Computed values

## BaCaTiF7 [P21/c]
r2SCAN+U results
nearest neighbours (Ti–F): 1.90 Å
nearest neighbours (Ca–F): 2.22 Å
nearest neighbours (Ba–F): 2.60 Å

## La4In3Si [Pmm2]
r2SCAN results
nearest neighbours (In–Si): 2.80 Å
nearest neighbours (In–In): 2.90 Å
nearest neighbours (La–Si): 3.27 Å
nearest neighbours (La–In): 3.33 Å

## BaSr4Ca [C2/m]
r2SCAN results
nearest neighbours (Sr–Sr): 4.16 Å
nearest neighbours (Sr–Ca): 4.17 Å
nearest neighbours (Ba–Sr): 4.25 Å

## tetragonal InZn2La2 [P4/mbm]
r2SCAN results
nearest neighbours (Zn–Zn): 2.55 Å
nearest neighbours (Zn–In): 2.90 Å
nearest neighbours (La–Zn): 3.17 Å

## monoclinic SrTi3B4O12 [C2]
r2SCAN+U results
nearest neighbours (B–O): 1.34 Å
nearest neighbours (Ti–O): 1.88 Å
nearest neighbours (Sr–O): 2.48 Å

## monoclinic FeMg3O4 [P21/m]
r2SCAN+U results
nearest neighbours (Fe–O): 2.05 Å
nearest neighbours (Mg–O): 2.09 Å

## C6H9IS3 [P-1]
r2SCAN+rVV10 results
nearest neighbours (C–H): 1.09 Å
nearest neighbours (C–C): 1.38 Å
nearest neighbours (C–S): 1.67 Å
nearest neighbours (H–I): 2.87 Å

## cubic CdCu4Er [F-43m]
r2SCAN results
nearest neighbours (Cu–Cu): 2.50 Å
nearest neighbours (Cu–Cd): 2.95 Å
nearest neighbours (Er–Cu): 2.95 Å

## tetragonal RaSiAs2 [I-42d]
r2SCAN+rVV10 results
nearest neighbours (Si–As): 2.37 Å
nearest neighbours (Ra–As): 3.39 Å

## orthorhombic RuNiFe2P2 [Pmc21]
r2SCAN results
nearest neighbours (Fe–P): 2.16 Å
nearest neighbours (Ni–P): 2.21 Å
nearest neighbours (Ru–P): 2.31 Å

## monoclinic AuIrBa4Br2 [P2/m]
r2SCAN+rVV10 results
nearest neighbours (Ba–Ir): 3.02 Å
nearest neighbours (Ba–Au): 3.20 Å
nearest neighbours (Ba–Br): 3.40 Å

## tetragonal Rb2SbOF5 [I4mm]
r2SCAN results
nearest neighbours (Sb–O): 1.84 Å
nearest neighbours (Sb–F): 1.95 Å
nearest neighbours (Rb–F): 3.03 Å

## triclinic C16H15NO2 [P1]
r2SCAN+rVV10 results
nearest neighbours (H–N): 1.02 Å
nearest neighbours (C–H): 1.08 Å
nearest neighbours (C–O): 1.22 Å
nearest neighbours (C–C): 1.38 Å

## trigonal VNb3C2As2 [P3m1]
r2SCAN results
nearest neighbours (V–C): 2.13 Å
nearest neighbours (Nb–C): 2.22 Å
nearest neighbours (V–As): 2.56 Å
nearest neighbours (Nb–As): 2.66 Å

## trigonal FeHoTeO6 [P-31c]
r2SCAN+U results
nearest neighbours (Te–O): 1.92 Å
nearest neighbours (Fe–O): 2.02 Å
nearest neighbours (Ho–O): 2.28 Å

## LaYPt4Sn2 [P-6m2]
r2SCAN results
nearest neighbours (Pt–Sn): 2.75 Å
nearest neighbours (Y–Pt): 3.01 Å
nearest neighbours (La–Pt): 3.11 Å

## PbZnInBr5 [C2/c]
r2SCAN+rVV10 results
nearest neighbours (Zn–Br): 2.41 Å
nearest neighbours (Pb–Br): 2.91 Å
nearest neighbours (In–Br): 3.09 Å

## CsRb3K2As2 [P3m1]
r2SCAN+rVV10 results
nearest neighbours (K–As): 3.38 Å
nearest neighbours (Rb–As): 3.57 Å
nearest neighbours (Rb–Rb): 3.64 Å
nearest neighbours (Cs–Rb): 3.65 Å

## tetragonal ZrCu2Sb2O4Se2 [I4/mmm]
r2SCAN results
nearest neighbours (Sb–O): 2.23 Å
nearest neighbours (Zr–O): 2.24 Å
nearest neighbours (Cu–Se): 2.49 Å

## trigonal GaCu4Pd [P-3m1]
r2SCAN results
nearest neighbours (Cu–Cu): 2.47 Å
nearest neighbours (Pd–Ga): 2.53 Å

## orthorhombic V2NaO4 [Pmc21]
r2SCAN+U results
nearest neighbours (V–O): 1.84 Å
nearest neighbours (Na–O): 2.34 Å

## tetragonal NbCs2Br2Cl4 [I4/mmm]
r2SCAN+rVV10 results
nearest neighbours (Nb–Cl): 2.42 Å
nearest neighbours (Nb–Br): 2.60 Å
nearest neighbours (Cs–Cl): 3.68 Å

## tetragonal ScNaRb2Br6 [I4/m]
r2SCAN+rVV10 results
nearest neighbours (Sc–Br): 2.63 Å
nearest neighbours (Na–Br): 2.84 Å
nearest neighbours (Rb–Br): 3.48 Å

## monoclinic InPd2Y2 [C2/c]
r2SCAN results
nearest neighbours (Pd–Pd): 2.64 Å
nearest neighbours (Pd–In): 2.77 Å
nearest neighbours (Y–Pd): 2.90 Å

## tetragonal SnIr4Sr2As3 [P-4m2]
r2SCAN results
nearest neighbours (Ir–As): 2.44 Å
nearest neighbours (Ir–Sn): 2.59 Å
nearest neighbours (Sr–As): 3.27 Å

## orthorhombic GaCo2Y6 [Immm]
r2SCAN results
nearest neighbours (Co–Co): 2.16 Å
nearest neighbours (Y–Co): 2.82 Å
nearest neighbours (Y–Ga): 2.99 Å

## rhombohedral Co10Mn4VSi5 [R-3m]
r2SCAN results
nearest neighbours (Co–Si): 2.38 Å
nearest neighbours (V–Co): 2.39 Å
nearest neighbours (Mn–Co): 2.41 Å

## cubic TlHg [Pm-3m]
r2SCAN results
nearest neighbours (Hg–Tl): 3.32 Å

## orthorhombic Mn3CP [Cmcm]
r2SCAN results
nearest neighbours (Mn–C): 1.92 Å
nearest neighbours (Mn–P): 2.33 Å

## orthorhombic Ga6Ir5Rh [Cmmm]
r2SCAN results
nearest neighbours (Rh–Ga): 2.60 Å
nearest neighbours (Ir–Ga): 2.61 Å

## monoclinic RhBa4AsBr2 [P2/m]
r2SCAN+rVV10 results
nearest neighbours (Ba–Rh): 3.05 Å
nearest neighbours (Ba–As): 3.18 Å
nearest neighbours (Ba–Br): 3.45 Å

## orthorhombic UBa2CsO5 [Immm]
r2SCAN+U results
nearest neighbours (U–O): 2.15 Å
nearest neighbours (Ba–O): 2.61 Å
nearest neighbours (Cs–O): 3.36 Å